Calculated properties

* La₃IrSb (Pnma): r2SCAN+rVV10 mean Bader charge (La) 1.27 e, mean Bader charge (Ir) -2.11 e, mean Bader charge (Sb) -1.71 e
* RbAgCaCl₄ (P2₁/m): r2SCAN+rVV10 mean Bader charge (Rb) 0.87 e, mean Bader charge (Ag) 0.53 e, mean Bader charge (Ca) 1.61 e, mean Bader charge (Cl) -0.75 e
* Sc₅Mg₃ (Cmmm): r²SCAN mean Bader charge (Sc) 0.14 e, mean Bader charge (Mg) -0.23 e
* NbVMo₆ (Amm2): r²SCAN mean Bader charge (Nb) 0.63 e, mean Bader charge (V) 0.73 e, mean Bader charge (Mo) -0.23 e